[LDA] manganese arsenide MnAs (No. 216): magnetic moment per atom = 1.31 μ_B/atom [experimental value: MnAs (NiAs type, P63/mmc): saturation moment per atom 1.7 μB]
[PBEsol] CSi₃ (No. 160): E_f = 0.24 eV/atom
[PBEsol] Fe5Co4Pd (P4/mmm): electronic density of states near the Fermi level (within about 0.2 eV) = 0.753 states/eV per atom, degree of spin polarisation around EF = -64.09 %, maximum atom-resolved spin moment = 2.842 μB
[MACE-MPA-0 (machine-learned potential)] scandium aluminum oxide ScAlO₃ (No. 74): B0 = 183 GPa [experimental value: ScAlO3 (orthorhombic perovskite, Pnma): bulk modulus 218 GPa (298 K)]
[PBEsol] magnesium scandium aluminum oxide MgScAlO₄ (No. 160), -1.6% [112̄0] uniaxial strain: average volume per atom = 10.7 A^3/atom
[PBE] cesium potassium silver arsenide Cs₃KAg₂As₂ (No. 6): frequency of the lowest Γ-point optical mode (negative values denote imaginary frequencies) = 36.49 cm-1
[LDA] Rh2Cu (I4/mcm), +1.5% biaxial strain in the (100) plane, other dimensions held: electronic density of states near the Fermi level (within about 0.2 eV) = 1.726 states/eV per atom, degree of spin polarisation around EF = -0.30 %, maximum atom-resolved spin moment = 0.684 μB
[PBE+D3(BJ)] Sn₃TiS₄Se₄ (No. 156), -2% [0001] uniaxial strain: unit cell dimension a = 3.688 angstrom, unit-cell parameter c = 23.14 angstrom, crystal density = 5.169 g/cm^3, average nearest-neighbor distance ⟨dNN⟩ = 2.599 angstrom, smallest first-neighbour distance of tin = 2.581 angstrom, largest Sn–ligand distance in the first coordination shell = 2.687 angstrom